Simulation summary

Calculations on ZrGaAl₂ (I4/mmm) (under 5 GPa pressure) with vdW-DF3-opt1 yield a DOS near E_F (about ±0.2 eV) of 0.302 states/eV per atom and an average band velocity magnitude at E_F of 6.751 10⁵ m/s. Calculations on 2H-ScCuO2 (P63/mmc) with PET-OMAD-S (machine-learned potential) yield a mean phonon thermal conductivity κ_ph at a temperature of 300 K of 10.12 W/(m·K), a lattice thermal conductivity perpendicular to the c axis at 300 K of 10.88 W/(m·K), a c-axis κ_lat at 300 K of 8.621 W/(m·K) and an orientation-averaged phonon thermal conductivity at 300 K for isotopically pure material of 10.18 W/(m·K). Calculations on Ti₃Zn₂Sn (P4/mmm) (in the unit cell of Ti₃Zn₂Ga) with r²SCAN yield a mean distance to the closest neighbouring atom of 2.709 Å and a mean bond length between the Sn site and its 12 nearest neighbours of 2.895 Å. With r²SCAN, we obtain for LaGd₂In (P4/mmm) (remark: not the ground state) a magnetization M of 3.81 μB per atom. Calculations on strontium gallate (SrGa₂O₄) (Pnma) with r²SCAN yield a ΔH_f of -2.36 eV/atom. With WC, we obtain for Ti4MoCu3 (P4mm) a DOS near E_F (about ±0.2 eV) of 0.879 states/eV per atom. With PBE0, we obtain for CaPtAs₂O₈ (C2/m) a computed lowest direct bandgap of 4.291 eV. With PET-OMAD-S+D3(BJ) (machine-learned potential), we obtain for tetragonal lanthanum orthovanadate (I4₁/amd) (+3% [001] uniaxial strain) a strain energy per atom of 8.129 meV/atom and an axial stress under uniaxial loading (tensile positive) of 5.372 GPa. Calculations on Pt₉Cd₂In (P-3m1) with MS-PBEl yield a ΔH_f of -0.22 eV/atom. With PET-OMat-S (machine-learned potential), we obtain for YScAg₂ (Fm-3m) a cell volume per atom of 22.3 Å³/atom. With PET-OMat-S (machine-learned potential), we obtain for half-Heusler TiRhBi a cell volume per atom of 20.7 Å³/atom. With PET-OMat-S (machine-learned potential), we obtain for Mn₂OsSn (F-43m) (in the unit cell of Mn₂FeSn) a frequency of the lowest Γ-point optical mode (negative values denote imaginary frequencies) of 207.1 cm⁻¹. Calculations on Nb2Ni3Co (R-3m) with GGA-PBEsol yield a cell volume per atom of 12.5 Å³/atom. Calculations on VPtAl₂ (P4/mmm) with HSE yield a compression modulus of 182 GPa. With HSE, we obtain for Sc3TiBi2P2 (P3m1) a DOS near E_F (about ±0.2 eV) of 0.577 states/eV per atom. Calculations on ZrNbN₂ (P4/mmm) with HSE (remark: without LO-TO splitting) yield a highest phonon wavenumber at q = 0 (without LO–TO splitting) of 537 cm⁻¹.